Computed values

Q: What does r2SCAN give for a mercury dopant on a copper site in CuSb3Sr2Zn2 (P6_3/mmc) (1 in 6)?
A: The cell parameter a is 4.554 Å, the c is 24.18 Å, the ⟨d_NN⟩ (dopant site, 3-fold coordination) is 2.806 Å and the change in average atomic volume is 1.257 %.

Task: estimate the r2SCAN result for a copper dopant on a gallium site in chalcopyrite AGSe (1 in 8) (remark: doubtful: the moment doesn't fit the electron count, so bands are partly filled on this k-mesh).
Answer: net μ_spin per cell 1.192 μB and largest atomic spin magnetic moment 0.206 μB

In experiments on bulk ZrI2 (α (β-MoTe2 type), P21/m), the band gap is 0.1 eV (approximate, electrical).
Task: estimate the HSE12 result for a 2D sheet of alpha-zirconium diiodide (4 layers).
Answer: computed E_g 0.87 eV

Q: What does PET-OMAD-S (machine-learned potential) give for the CKNO (11-20) surface (R3m) (8.3 Å film)?
A: The surface energy is 0.17 J/m².

Q: What does r2SCAN give for CsH2PdRb (Cmcm)?
A: The volume is 25.5 Å3/atom.

Q: What does MACE-MPA-0 (machine-learned potential) give for cubic spinel zinc gallate?
A: The volume is 10.8 Å3/atom.

Task: estimate the PBEsol result for a (100) film of CaZn2Al2 (about 8 Å thick, with Si for the outermost Al).
Answer: E_vac − E_F 3.96 eV

Task: estimate the r2SCAN result for the MoPd3 (11-20) surface (R-3m) (8.2 Å film).
Answer: nearest-neighbor distance averaged over all atoms 2.629 Å, slab thickness between the outermost nuclei 6.840 Å and minimum atomic pair distance r_min 2.463 Å